Compound & Space group & System & Method & Result \\
\hline
In$_5$AlN$_6$ & Amm2, orthorhombic & pressurized to 1 GPa & rev-vdW-DF2 & volumetric mass density 6.192 g cm⁻³; mean NN distance 2.020 Å; average of the 3 shortest interatomic distances from the In site 2.080 Å \\
Zn$_4$S$_2$SeTe & Pmm2, orthorhombic & ε$_{biax}$ = -1% in the (010) plane & TPSS & V/N 22 Å^3/atom \\